Calculated properties

The band of the O-H stretch of weakly hydrogen-bonded OH bonded to two Zn (one mode per cell) at the reacting site before the step O-SiH3* + H2O → O-SiH2(OH)* + H2 (earlier: SiH3(NiPr2) binds at O-H and loses NiPr2 as HNiPr2) on amorphous InGaZnO4 with 6.9 OH per nm² (1.2 nm² cell) was studied in r2SCAN+rVV10 (remark: such values missed their lab check in r2SCAN+rVV10; one small patch, and a learned potential made the glass; rough for a hydrogen-bonded group), where its anharmonic wavenumber (Morse estimate) equals 3499 cm-1.